Formula; Space group; Case; Theory; Remark; Result
Gd3Te2F4; I4/mmm; -; HSE06 hybrid DFT; doubtful: it includes the strain energy of another functional's geometry; formation enthalpy -2.95 eV per atom
Zn2PbS3; P-3m1; -; MACE-MPA-0 (machine-learned potential); -; formation enthalpy -0.46 eV per atom
Ba2LaNbO6; C2/m; under +4.5% shear between [010] and [100]; HSE12; -; calculated VBM–CBM gap 5.09 eV
Pt2NiCo3; C2/m; -; HSE06 hybrid DFT; -; total magnetic moment per atom 1.29 μ_B/atom
SnPbC2; P3m1; -; MACE-MPA-0 (machine-learned potential); doubtful: it includes the strain energy of another functional's geometry; formation enthalpy 1.16 eV per atom
Li2ZnGeSe4; I-42m; -; HSE06 hybrid DFT; -; formation enthalpy -0.89 eV per atom
cadmium aluminate; P-42m; -; DFT (PBEsol); -; ε_s 6.7
ZnSbAs; P3m1; under biaxial strain of -4.5% in the (0001) plane, other dimensions fixed; HSE06 hybrid DFT; -; "density of states within about 0.2 eV of the Fermi energy 0.271 states/eV per atom; average Fermi velocity 11.58 10⁵ m/s"
TiNbRh6Pb4; Cmmm; -; HISS+SOC; -; calculated VBM–CBM gap 0.00 eV
In5AlP3Sb3; P3m1; -; MACE-MPA-0 (machine-learned potential); -; V/N 29.8 Å³ per atom
VPd3; P6_3/mmc; under biaxial strain of +1.5% in the (0001) plane, other dimensions fixed; HSE06 hybrid DFT; -; total magnetic moment per atom 0.51 μ_B/atom
Ga3Ge2; R-3m; -; MACE-MPA-0 (machine-learned potential); doubtful: it relaxed to a cell whose proportions differ from the given one's by over 8%; V/N 19.9 Å³ per atom
Ti3Ru3IrPt2Sn3; Imm2; uniaxially strained by +1.5% along [100]; r2SCAN meta-GGA; -; "longest Ti–X distance (X = first-shell neighbor) 2.962 Å; avg. transverse strain ε_T -0.528 %"
Sc3YGaN5; Imm2; -; DFT (PBEsol); doubtful; electron band mass 0.25 mₑ
Au3Ag4Cu2In3; P3m1; -; r²SCAN+rVV10; doubtful: it includes the strain energy of another functional's geometry; formation enthalpy 0.05 eV per atom
Na3VSe4; Immm; -; DFT (PBEsol); -; formation enthalpy -0.71 eV per atom